Simulation summary

monoclinic ScZn11Si (space group C2/m, #12) / r²SCAN / ωp: 4.91 eV / r.m.s. Fermi speed: 7.70 ×10⁵ m/s / ρλ: 17.3 ×10⁻¹⁶ Ω m² / smallest intraband plasma frequency: 4.34 eV / largest intraband plasma frequency: 5.69 eV / electrical resistivity times electron mean free path (ρ·λ) for transport along the best axis: 13.6 ×10⁻¹⁶ Ω m²
Co2O(PO4) (space group C2/c) / r2SCAN+U / bulk/shear modulus ratio: 3.08 / compressional wave velocity: 7.26 km/s / sound velocity vT (shear mode): 3.45 km/s / mean sound velocity vm: 3.89 km/s / Debye temperature θD: 524 K / κL,min: 1.6 W m⁻¹ K⁻¹
orthorhombic Ti6TaAl5 (space group Cmmm, #65) / r²SCAN / occupation n_3d per Ti atom: 3.0 / barycentre of the filled part of the Ti 3d band referenced to the Fermi energy: -1.72 eV / occupation n_5d per Ta atom: 4.2 / barycentre of the filled part of the Ta 5d band referenced to the Fermi energy: -1.73 eV / occupation n_3p per Al atom: 2.4 / barycentre of the filled part of the Al 3p band referenced to the Fermi energy: -3.01 eV
tetragonal TiRh4Zn2Ga (space group P4/mmm, #123) / r²SCAN (remark: metallic, and in good metals electrons carry most of the heat) / electronic thermal conductivity from the Wiedemann–Franz law at room temperature: 97 W m⁻¹ K⁻¹ / bulk/shear modulus ratio: 2.24 / compressional wave velocity: 5.77 km/s / sound velocity vT (shear mode): 3.05 km/s / mean sound velocity vm: 3.41 km/s / Debye temperature θD: 426 K / κL,min: 1.2 W m⁻¹ K⁻¹
AmNi2GeP (space group I4mm) / r²SCAN / occupation n_6d per Am atom: 2.4 / occupation n_5f per Am atom: 6.6 / barycentre of the filled part of the Am 5f band referenced to the Fermi energy: -0.66 eV / occupation n_3d per Ni atom: 8.9 / barycentre of the filled part of the Ni 3d band referenced to the Fermi energy: -2.18 eV / occupation n_4s per Ge atom: 1.3
monoclinic LiAg(NO3)2 (space group C2/c, #15) / r²SCAN / VB1–VB2 splitting: 0.09 eV
C15H16N2 (space group P-1) / r2SCAN+rVV10 / C24: -1.4 GPa / C25: 0.7 GPa / C26: -0.3 GPa / C34: 3.0 GPa / C35: -3.8 GPa / C36: -0.9 GPa
tetragonal Ca2PdZn4Si3 (space group P-4m2, #115) / r²SCAN / average Bader volume per Ca atom: 13.7 Å³ / average Bader volume per Pd atom: 21.2 Å³ / average Bader volume per Zn atom: 15.7 Å³ / average Bader volume per Si atom: 22.0 Å³
ScMnSn (space group P-62m) / r²SCAN / magnitude of CQ(Mn): 17.1 MHz / highest ν_NQR(Mn): 4.60 MHz
rhombohedral MgIn6Br8 (space group R-3, #148) / r2SCAN+rVV10 / calculated band gap: 2.66 eV
tetragonal Ta5VRh2 (space group P-4m2, #115) / r²SCAN / bare Drude plasma energy: 3.60 eV / minimum Drude plasma frequency over polarization directions: 3.53 eV / energy of the lowest plasmon mode: 22.95 eV / negative of the ratio of the real to the imaginary part of the permittivity at 633 nm: 0.05 / solar absorptance of an opaque sample: 34 % / visible transmittance T_vis at a film thickness of 10 nm: 10 %
rhombohedral Ag2MnCl6 (space group R-3, #148) / r2SCAN+U+rVV10 shifted to the HSE06 gap / static refractive index n(0): 2.46 / optical dielectric constant: 6.03 / n(589 nm): 3.09 / birefringence Δn at long wavelengths: 0.144 / Δn(589 nm): 0.081 / optical absorption edge at 1 μm⁻¹ (direct transitions only): 1.59 eV
monoclinic C10H10Na2O8S2 (space group P21/c, #14) / r2SCAN+rVV10 / first-neighbor distance r(H–O): 0.97 Å / first-neighbor distance r(H–C): 1.08 Å / nearest-neighbour spacing d(C–C): 1.37 Å / first-neighbor distance r(O–S): 1.45 Å / first-neighbor distance r(Na–O): 2.29 Å
cubic Mg6VO8 (space group Fm-3m, #225) / r2SCAN+U / bulk modulus K: 150 GPa
hexagonal ZnSn (space group P63/mmc, #194) / r²SCAN / average partial charge on zinc by Bader partitioning: -0.04 e / average partial charge on tin by Bader partitioning: 0.04 e
cubic TmRuGa3 (space group Pm-3m, #221) / r²SCAN / N(EF): 0.30 per eV per atom
tetragonal CaSnSb2 (space group I4/mcm, #140) / r2SCAN+rVV10 / DOS at EF with SOC: 0.22 per eV per atom
cubic VWCrMn (space group F-43m, #216) / r²SCAN / occupation n_3d per V atom: 3.8 / barycentre of the filled part of the V 3d band referenced to the Fermi energy: -2.33 eV / occupation n_5d per W atom: 5.0 / barycentre of the filled part of the W 5d band referenced to the Fermi energy: -3.21 eV / occupation n_3d per Cr atom: 5.2 / barycentre of the filled part of the Cr 3d band referenced to the Fermi energy: -2.27 eV
rhombohedral YRh4O8 (space group R-3m, #166) / r²SCAN / N_4d(EF) of Y in states/(eV·Y atom): 0.004 / N_4d(EF) of Rh in states/(eV·Rh atom): 0.16 / N_2p(EF) of O in states/(eV·O atom): 0.051
trigonal AgNiAuF6 (space group P-31c, #163) / r2SCAN+U / first-neighbor distance r(Ni–F): 2.01 Å / first-neighbor distance r(Au–F): 2.15 Å / first-neighbor distance r(Ag–F): 2.38 Å
orthorhombic Mg4Se3S (space group Pmn21, #31) / r2SCAN+rVV10 shifted to the HSE06 gap / optical absorption edge at 1 μm⁻¹ (direct transitions only): 3.93 eV / calculated energy difference ΔE (absorption onset minus band gap): 0.06 eV / optical absorption edge at 10 μm⁻¹ (direct transitions only): 5.03 eV / coefficient of direct absorption for 589 nm light: 0.00 per μm / ideal PCE at 0.5 μm absorber thickness (direct transitions only): 0.1 %
tetragonal Ca5Ir2Bi (space group I4/mcm, #140), 193Ir Mössbauer spectroscopy / r²SCAN / Ir isomer shift relative to Ir metal: 2.02 mm/s
monoclinic Ca4InGe (space group C2/c, #15) / r²SCAN / occupation n_4p per Ge atom: 4.0 / barycentre of the filled part of the Ge 4p band referenced to the Fermi energy: -1.79 eV
LaPdAg2In4 (space group R-3m) / r²SCAN / formation energy: -0.38 eV per atom